DFT results

hexagonal Pd₂As, r2SCAN structure by r2SCAN + spin-orbit coupling + Boltzmann transport with a constant mean free path (remark: not checked against measurements) → transverse orbital magnetoresistance Δρ/ρ (averaged over three axes, with field times mean free path at 100 T nm) 2.1 %, transverse orbital magnetoresistance Δρ/ρ (averaged over three axes, with field times mean free path at 1000 T nm) 55 %, longitudinal orbital magnetoresistance Δρ/ρ (averaged over three axes, with field times mean free path at 100 T nm) 0.84 %, longitudinal orbital magnetoresistance Δρ/ρ (averaged over three axes, with field times mean free path at 1000 T nm) 14 %